Relaxed structures from a DFT study of a Ga vacancy near the interface of pseudomorphic Al0.25Ga0.75N on GaN(0001)

They can include metastable forms and reference structures, such as a clean host or a free molecule. Learned potentials proposed many of the starting structures, and made any amorphous part.

A periodic cell (Al40Ga279N320, charge +3), relaxed in HSE06:
639
Lattice="12.7344 11.0283 0 -12.7344 11.0283 0 0 0 25.7721" pbc="T T T"
N 0.004 1.84 0.711
N -4.771 4.599 0.712
N -1.585 4.598 0.717
N 1.593 4.593 0.716
N 4.782 4.591 0.713
N -6.362 7.356 0.668
N -3.176 7.359 0.721
N 0.002 7.354 0.674
N 3.186 7.357 0.733
N 6.373 7.351 0.668
N -11.136 10.108 0.709
N -7.955 10.108 0.712
N -4.765 10.108 0.718
N -1.59 10.11 0.717
N 1.599 10.11 0.73
N 4.776 10.11 0.727
N 7.968 10.111 0.709
N 11.146 10.109 0.709
N -9.546 12.866 0.668
N -6.361 12.866 0.714
N -3.177 12.865 0.672
N -0.001 12.872 0.712
N 3.187 12.873 0.664
N 6.375 12.874 0.708
N 9.556 12.869 0.666
N -4.773 15.621 0.712
N -1.588 15.624 0.71
N 1.592 15.625 0.708
N 4.782 15.627 0.708
N -3.18 18.383 0.71
N 0.003 18.382 0.664
N 3.187 18.384 0.709
Ga -3.18 3.673 1.328
Ga 0.001 3.672 1.341
Ga 3.188 3.666 1.328
Ga -4.776 6.441 1.331
Ga -1.585 6.437 1.338
Ga 1.581 6.43 1.326
Ga 4.792 6.428 1.319
Ga -9.546 9.191 1.342
Ga -6.361 9.187 1.333
Ga -0.005 9.185 1.327
Ga 3.187 9.194 1.347
Ga 6.382 9.183 1.315
Ga 9.559 9.19 1.338
Ga -11.134 11.948 1.327
Ga -7.959 11.948 1.329
Ga -4.765 11.949 1.334
Ga -1.593 11.95 1.339
Ga 11.142 11.95 1.326
Ga 1.598 11.966 1.319
Ga 4.777 11.966 1.315
Ga 7.97 11.954 1.324
Ga -6.36 14.7 1.341
Ga -3.177 14.698 1.33
Ga 0.003 14.711 1.341
Ga 3.187 14.71 1.325
Ga 6.372 14.713 1.338
Ga -4.77 17.461 1.325
Ga -1.581 17.465 1.327
Ga 1.591 17.468 1.328
Ga 4.784 17.47 1.328
Ga 0.006 20.213 1.327
Ga -3.177 9.195 1.355
N -3.177 3.678 3.292
N 0.002 3.672 3.301
N 3.189 3.672 3.293
N -4.767 6.442 3.293
N -1.578 6.441 3.309
N 1.582 6.428 3.303
N 4.792 6.425 3.291
N -9.542 9.193 3.297
N -6.354 9.192 3.295
N -3.165 9.197 3.32
N 0.001 9.187 3.299
N 6.388 9.184 3.286
N 9.56 9.19 3.296
N -11.135 11.947 3.289
N -7.953 11.948 3.292
N -4.763 11.947 3.297
N -1.584 11.941 3.307
N 11.145 11.948 3.288
N 1.598 11.97 3.281
N 4.785 11.968 3.281
N 7.968 11.952 3.288
N -6.358 14.7 3.3
N -3.175 14.699 3.293
N 0.005 14.712 3.296
N 3.19 14.713 3.285
N 6.375 14.716 3.296
N -4.77 17.46 3.29
N -1.584 17.464 3.288
N 1.596 17.467 3.288
N 4.785 17.47 3.289
N 0.008 20.217 3.288
N 3.191 9.194 3.357
Ga 0.005 1.829 3.918
Ga -4.766 4.605 3.918
Ga -1.588 4.595 3.921
Ga 1.594 4.577 3.918
Ga 4.785 4.578 3.917
Ga 3.19 7.308 3.866
Ga 6.384 7.347 3.915
Ga -6.361 7.357 3.926
Ga -3.18 7.356 3.93
Ga 0.001 7.361 3.943
Ga -11.135 10.107 3.92
Ga -7.95 10.108 3.923
Ga -4.766 10.111 3.932
Ga 4.828 10.142 3.857
Ga 7.981 10.117 3.913
Ga 11.155 10.109 3.917
Ga 1.558 10.151 3.874
Ga -9.544 12.857 3.923
Ga -6.358 12.858 3.922
Ga -3.175 12.866 3.932
Ga 0 12.882 3.929
Ga 3.189 12.886 3.918
Ga 6.384 12.884 3.912
Ga 9.561 12.87 3.92
Ga -4.764 15.619 3.919
Ga -1.586 15.628 3.923
Ga 1.597 15.631 3.923
Ga 4.779 15.635 3.918
Ga -3.173 18.378 3.917
Ga 0.007 18.382 3.923
Ga 3.189 18.383 3.921
Ga -1.579 10.112 3.954
N 0.005 1.832 5.88
N -4.764 4.605 5.88
N -1.583 4.601 5.887
N 1.597 4.587 5.886
N 4.78 4.591 5.886
N 3.188 7.337 5.894
N -6.356 7.358 5.885
N -3.17 7.359 5.894
N 0.018 7.377 5.935
N 6.371 7.353 5.885
N -11.135 10.108 5.881
N -7.945 10.108 5.884
N -4.747 10.107 5.896
N 1.6 10.144 5.881
N 4.809 10.129 5.879
N 7.967 10.114 5.881
N 11.15 10.109 5.878
N -9.543 12.86 5.884
N -6.356 12.86 5.885
N -3.168 12.86 5.894
N 0.005 12.873 5.878
N 3.201 12.881 5.867
N 6.381 12.877 5.878
N 9.559 12.869 5.882
N -4.769 15.621 5.883
N -1.589 15.628 5.882
N 1.597 15.628 5.883
N 4.784 15.635 5.879
N -3.182 18.38 5.88
N 0.004 18.382 5.882
N 3.189 18.383 5.881
N -1.531 10.095 5.951
Ga 3.195 9.206 6.052
Ga -3.181 3.679 6.509
Ga -0.003 3.661 6.507
Ga 3.191 3.66 6.508
Ga -4.77 6.441 6.516
Ga -1.594 6.433 6.513
Ga 1.584 6.408 6.501
Ga 4.798 6.418 6.493
Ga -9.542 9.191 6.514
Ga -6.352 9.193 6.517
Ga -3.158 9.192 6.534
Ga 6.395 9.185 6.489
Ga 9.566 9.188 6.503
Ga -11.138 11.939 6.513
Ga -7.949 11.94 6.514
Ga -4.762 11.946 6.521
Ga 11.148 11.942 6.51
Ga -1.57 11.958 6.53
Ga 4.782 11.988 6.486
Ga 7.969 11.956 6.505
Ga -6.353 14.693 6.506
Ga -3.172 14.704 6.514
Ga 0.005 14.712 6.521
Ga 3.191 14.722 6.517
Ga 6.375 14.725 6.502
Ga -4.76 17.454 6.511
Ga -1.585 17.463 6.512
Ga 1.598 17.466 6.514
Ga 4.781 17.473 6.513
Ga 0.009 20.217 6.512
Ga 0.078 9.209 6.567
Ga 1.606 11.998 6.575
N 1.6 12.047 8.446
N -3.191 3.673 8.47
N -0.019 3.652 8.471
N 3.189 3.664 8.474
N -4.765 6.445 8.477
N -1.598 6.426 8.477
N 1.568 6.381 8.471
N 4.777 6.432 8.464
N -9.542 9.195 8.475
N -6.344 9.197 8.476
N -3.123 9.193 8.5
N 6.361 9.181 8.461
N 9.554 9.185 8.467
N -11.142 11.943 8.472
N -7.949 11.943 8.473
N -4.759 11.945 8.48
N -1.573 11.948 8.493
N 7.951 11.948 8.471
N 11.135 11.938 8.47
N 4.781 11.989 8.454
N -6.353 14.694 8.47
N -3.183 14.707 8.474
N -0.015 14.733 8.481
N 3.207 14.737 8.476
N 6.376 14.733 8.467
N -4.786 17.464 8.473
N -1.599 17.472 8.471
N 1.594 17.471 8.473
N 4.785 17.481 8.472
N 0.003 20.219 8.471
N 0.182 9.205 8.701
Ga -0.007 1.807 9.112
Ga 1.57 4.496 9.119
Ga 4.799 4.529 9.115
Ga -4.767 4.613 9.112
Ga -1.609 4.567 9.116
Ga 6.378 7.341 9.125
Ga -6.363 7.362 9.11
Ga -3.189 7.355 9.129
Ga -11.138 10.102 9.11
Ga -7.948 10.105 9.111
Ga -4.76 10.112 9.116
Ga 8.013 10.12 9.109
Ga 11.154 10.103 9.11
Ga -9.545 12.838 9.11
Ga -6.356 12.847 9.113
Ga -3.175 12.875 9.114
Ga 0.046 12.867 9.075
Ga 3.132 12.881 9.074
Ga 6.399 12.931 9.106
Ga 9.555 12.864 9.107
Ga -4.767 15.62 9.112
Ga -1.597 15.637 9.104
Ga 1.593 15.631 9.095
Ga 4.779 15.652 9.104
Ga -3.182 18.376 9.11
Ga 0 18.382 9.105
Ga 3.185 18.385 9.108
Ga 3.162 6.975 9.222
Ga -0.024 7.222 9.173
Ga -1.59 10.161 9.182
Ga 5.081 10.321 9.2
N 1.395 9.437 9.341
N 1.428 9.632 10.588
N 4.751 10.115 11.039
N -0.009 1.821 11.067
N -4.777 4.591 11.068
N -1.61 4.565 11.068
N 1.586 4.572 11.068
N 4.768 4.582 11.064
N -3.195 7.342 11.081
N -0.042 7.27 11.09
N 3.178 7.287 11.07
N 6.353 7.347 11.064
N -6.37 7.355 11.064
N -11.152 10.106 11.066
N -7.964 10.108 11.067
N -4.793 10.112 11.071
N -1.645 10.123 11.108
N 7.934 10.106 11.059
N 11.133 10.105 11.065
N -9.555 12.856 11.062
N -6.372 12.859 11.068
N -3.191 12.871 11.069
N -0.032 12.875 11.062
N 3.189 12.88 11.052
N 6.353 12.859 11.061
N 9.537 12.852 11.059
N -4.785 15.625 11.068
N -1.618 15.639 11.066
N 1.587 15.626 11.065
N 4.783 15.637 11.064
N -3.199 18.382 11.065
N -0.009 18.381 11.06
N 3.179 18.377 11.067
Ga 3.193 9.134 11.601
Ga -0.018 3.647 11.71
Ga 3.18 3.648 11.72
Ga -3.202 3.653 11.717
Ga -4.797 6.428 11.719
Ga -1.65 6.376 11.741
Ga 4.81 6.391 11.743
Ga -0.163 9.098 11.708
Ga -9.558 9.19 11.699
Ga -6.383 9.189 11.715
Ga -3.24 9.178 11.724
Ga 6.382 9.164 11.731
Ga 9.547 9.188 11.702
Ga -11.146 11.936 11.713
Ga -7.965 11.939 11.714
Ga -4.782 11.947 11.717
Ga 7.953 11.946 11.713
Ga 11.132 11.937 11.713
Ga -1.622 11.965 11.739
Ga 4.763 11.984 11.734
Ga -6.364 14.688 11.706
Ga -3.196 14.707 11.716
Ga 6.365 14.712 11.704
Ga -0.032 14.758 11.695
Ga 3.197 14.762 11.708
Ga -4.772 17.454 11.717
Ga -1.599 17.476 11.711
Ga 1.583 17.474 11.707
Ga 4.774 17.478 11.713
Ga -0.006 20.215 11.71
Ga 1.549 6.377 11.757
Ga 1.576 12.282 11.785
N 3.142 9.198 13.534
N -0.01 3.671 13.649
N -9.559 9.189 13.644
N -0.01 9.15 13.628
N 9.534 9.19 13.643
N -6.377 14.705 13.647
N -0.009 14.705 13.64
N 6.357 14.699 13.645
N -3.195 3.634 13.671
N 3.176 3.638 13.67
N -4.817 6.445 13.673
N -1.579 6.44 13.682
N 1.549 6.44 13.68
N 4.793 6.45 13.674
N -6.375 9.154 13.671
N -3.197 9.184 13.659
N 6.344 9.154 13.663
N -11.12 11.962 13.669
N -7.996 11.963 13.669
N -4.754 11.963 13.672
N -1.634 11.967 13.682
N 1.61 11.968 13.65
N 4.733 11.962 13.665
N 7.976 11.96 13.665
N 11.102 11.961 13.668
N -3.194 14.671 13.671
N 3.175 14.669 13.661
N -4.818 17.48 13.668
N -1.573 17.481 13.667
N 1.553 17.479 13.665
N 4.797 17.478 13.669
N -0.011 20.183 13.667
Ga -0.008 1.829 14.296
Ga -4.786 4.591 14.298
Ga -1.603 4.579 14.305
Ga 1.581 4.573 14.307
Ga 4.768 4.582 14.304
Ga -3.203 7.347 14.307
Al -0.019 7.338 14.283
Al 6.361 7.348 14.287
Al -6.377 7.352 14.282
Ga 3.168 7.354 14.277
Ga -11.149 10.105 14.292
Ga -7.971 10.106 14.294
Ga -4.791 10.109 14.303
Ga -1.617 10.111 14.297
Ga 1.574 10.1 14.267
Ga 4.749 10.105 14.271
Ga 7.952 10.109 14.297
Ga 11.133 10.105 14.292
Al -9.558 12.858 14.281
Ga -6.378 12.865 14.297
Al -3.203 12.871 14.287
Ga -0.037 12.885 14.313
Al 3.191 12.88 14.292
Ga 6.367 12.87 14.299
Al 9.543 12.86 14.28
Ga -4.787 15.622 14.297
Ga -1.604 15.63 14.295
Ga 1.581 15.631 14.293
Ga 4.773 15.628 14.296
Ga -3.192 18.383 14.295
Al -0.008 18.382 14.276
Ga 3.175 18.384 14.292
N -0.008 1.871 16.245
N -4.814 4.574 16.246
N 1.554 4.577 16.249
N 4.796 4.579 16.247
N -6.374 7.351 16.171
N -0.009 7.355 16.164
N 3.173 7.397 16.221
N 6.357 7.353 16.169
N -11.12 10.091 16.243
N -7.996 10.091 16.245
N -4.752 10.092 16.25
N -1.626 10.09 16.24
N 1.613 10.091 16.209
N 4.724 10.086 16.217
N 7.975 10.09 16.242
N 11.102 10.09 16.242
N -9.558 12.866 16.17
N -6.375 12.902 16.246
N -3.191 12.867 16.174
N -0.006 12.901 16.247
N 3.173 12.864 16.166
N 6.356 12.897 16.243
N 9.541 12.863 16.169
N -4.814 15.607 16.246
N -1.568 15.605 16.244
N 1.554 15.604 16.241
N 4.798 15.603 16.243
N -3.193 18.415 16.243
N -0.008 18.379 16.167
N 3.177 18.414 16.243
N -1.569 4.574 16.25
N -3.192 7.384 16.252
Al -9.558 9.19 16.848
Al 3.171 9.191 16.845
Ga 6.354 9.181 16.85
Al 9.542 9.189 16.849
Ga -3.193 3.663 16.858
Al -0.008 3.671 16.855
Ga 3.177 3.663 16.86
Ga -4.793 6.434 16.859
Ga -1.594 6.434 16.859
Ga 1.576 6.438 16.851
Ga 4.773 6.439 16.852
Ga -6.376 9.181 16.857
Al -3.193 9.188 16.853
Ga -0.008 9.181 16.854
Ga -11.142 11.948 16.855
Ga -7.974 11.95 16.856
Ga 1.591 11.95 16.854
Ga 4.76 11.947 16.851
Ga 7.959 11.95 16.857
Ga 11.128 11.949 16.855
Ga -4.778 11.952 16.859
Ga -1.611 11.951 16.859
Al -6.374 14.704 16.853
Ga -3.191 14.698 16.857
Al -0.007 14.71 16.853
Ga 3.176 14.7 16.856
Al 6.359 14.703 16.851
Ga -4.789 17.465 16.857
Ga -1.591 17.467 16.854
Ga 1.577 17.468 16.852
Ga 4.775 17.467 16.854
Ga -0.007 20.209 16.852
N -0.004 3.676 18.741
N -9.555 9.19 18.737
N -3.186 9.191 18.739
N 3.175 9.192 18.73
N 9.543 9.19 18.736
N -6.373 14.706 18.74
N -0.005 14.703 18.738
N 6.362 14.702 18.738
N -3.189 3.638 18.808
N 3.179 3.639 18.81
N -4.812 6.451 18.809
N -1.562 6.452 18.808
N 1.556 6.454 18.801
N 4.798 6.455 18.802
N -6.371 9.152 18.808
N -0.002 9.154 18.802
N 6.356 9.154 18.8
N -11.115 11.966 18.807
N -7.996 11.966 18.807
N -4.748 11.966 18.809
N -1.628 11.965 18.807
N 1.619 11.962 18.801
N 4.736 11.962 18.8
N 7.985 11.965 18.806
N 11.105 11.966 18.806
N -3.189 14.667 18.808
N 3.178 14.665 18.805
N -4.815 17.481 18.807
N -1.565 17.48 18.805
N 1.554 17.479 18.804
N 4.803 17.479 18.806
N -0.006 20.181 18.804
Ga -0.004 1.844 19.415
Ga -4.787 4.59 19.416
Ga -1.59 4.59 19.417
Ga 1.58 4.591 19.416
Ga 4.777 4.592 19.415
Al -6.372 7.352 19.414
Ga -3.188 7.36 19.416
Al -0.004 7.352 19.414
Ga 3.177 7.361 19.416
Al 6.36 7.353 19.411
Ga -11.14 10.104 19.413
Ga -7.971 10.105 19.415
Ga -4.774 10.105 19.416
Ga -1.603 10.105 19.417
Ga 1.593 10.105 19.419
Ga 4.761 10.104 19.416
Ga 7.959 10.104 19.413
Ga 11.131 10.105 19.413
Al -9.555 12.865 19.414
Ga -6.373 12.874 19.416
Al -3.189 12.867 19.414
Ga -0.005 12.875 19.415
Al 3.179 12.865 19.411
Ga 6.362 12.873 19.414
Al 9.547 12.865 19.413
Ga -4.788 15.62 19.416
Ga -1.59 15.62 19.415
Ga 1.58 15.621 19.414
Ga 4.778 15.62 19.414
Ga -3.189 18.389 19.413
Al -0.005 18.381 19.41
Ga 3.179 18.389 19.413
N -6.368 7.353 21.301
N -0.001 7.354 21.302
N 6.363 7.353 21.3
N -9.553 12.867 21.301
N -3.185 12.866 21.301
N 3.181 12.865 21.299
N 9.548 12.867 21.3
N -0.002 18.38 21.298
N -0.002 1.876 21.37
N -4.809 4.577 21.371
N -1.562 4.578 21.371
N 1.558 4.579 21.371
N 4.805 4.579 21.371
N -3.185 7.39 21.371
N 3.181 7.392 21.371
N -11.112 10.091 21.368
N -7.992 10.091 21.37
N -4.744 10.091 21.371
N -1.624 10.09 21.372
N 1.622 10.09 21.373
N 4.739 10.09 21.37
N 7.987 10.09 21.368
N 11.108 10.091 21.368
N -6.369 12.904 21.371
N -0.001 12.903 21.369
N 6.363 12.903 21.369
N -4.81 15.605 21.37
N -1.562 15.605 21.369
N 1.557 15.605 21.368
N 4.805 15.605 21.368
N -3.186 18.418 21.368
N 3.182 18.418 21.368
Ga -3.185 3.668 21.974
Al -0.002 3.677 21.975
Ga 3.182 3.667 21.973
Ga -4.784 6.439 21.974
Ga -1.587 6.438 21.975
Ga 1.582 6.438 21.977
Ga 4.78 6.438 21.975
Al -9.552 9.191 21.973
Ga -6.368 9.182 21.974
Al -3.185 9.19 21.976
Ga -0.002 9.182 21.978
Al 3.181 9.191 21.979
Ga 6.365 9.182 21.974
Al 9.549 9.19 21.971
Ga -11.137 11.951 21.972
Ga -7.968 11.951 21.974
Ga -4.769 11.952 21.975
Ga -1.602 11.952 21.974
Ga 1.597 11.952 21.976
Ga 4.766 11.952 21.974
Ga 7.965 11.952 21.971
Ga 11.133 11.951 21.972
Al -6.369 14.704 21.974
Ga -3.185 14.696 21.974
Al -0.002 14.705 21.973
Ga 3.182 14.697 21.97
Al 6.365 14.706 21.973
Ga -4.785 17.466 21.971
Ga -1.586 17.466 21.971
Ga 1.583 17.467 21.971
Ga 4.781 17.467 21.972
Ga -0.001 20.21 21.971
N -3.182 3.639 23.931
N 3.184 3.637 23.931
N 0.001 3.678 23.869
N -4.806 6.456 23.932
N -1.556 6.455 23.933
N 1.559 6.455 23.937
N 4.808 6.454 23.936
N -9.549 9.191 23.866
N -6.364 9.153 23.931
N -3.181 9.191 23.87
N 0.002 9.152 23.937
N 3.184 9.191 23.877
N 6.367 9.152 23.934
N 9.552 9.191 23.865
N -11.107 11.968 23.929
N -7.991 11.967 23.93
N -4.739 11.967 23.932
N -1.625 11.967 23.931
N 1.626 11.967 23.934
N 4.742 11.967 23.933
N 7.995 11.969 23.928
N 11.109 11.968 23.928
N -6.366 14.704 23.868
N -3.183 14.664 23.93
N 0.001 14.705 23.866
N 3.185 14.667 23.926
N 6.369 14.707 23.866
N -4.809 17.481 23.929
N -1.557 17.482 23.928
N 1.559 17.483 23.927
N 4.812 17.484 23.928
N 0.001 20.18 23.927
Ga 0.002 1.842 24.526
Ga -4.778 4.596 24.528
Ga -1.587 4.595 24.53
Ga 1.588 4.591 24.529
Ga 4.781 4.589 24.527
Al -6.365 7.355 24.539
Ga -3.182 7.36 24.534
Al -0.001 7.353 24.541
Ga 3.184 7.358 24.535
Al 6.37 7.351 24.535
Ga -11.136 10.106 24.526
Ga -7.961 10.107 24.529
Ga -4.769 10.107 24.532
Ga -1.597 10.109 24.531
Ga 1.597 10.109 24.534
Ga 4.772 10.108 24.531
Ga 7.968 10.109 24.523
Ga 11.141 10.107 24.525
Al -9.549 12.865 24.537
Ga -6.365 12.87 24.529
Al -3.182 12.866 24.541
Ga -0.003 12.875 24.528
Al 3.185 12.871 24.534
Ga 6.371 12.875 24.523
Al 9.554 12.868 24.536
Ga -4.778 15.62 24.527
Ga -1.587 15.622 24.527
Ga 1.588 15.624 24.525
Ga 4.781 15.625 24.525
Ga -3.181 18.386 24.525
Al 0.002 18.381 24.535
Ga 3.185 18.387 24.527
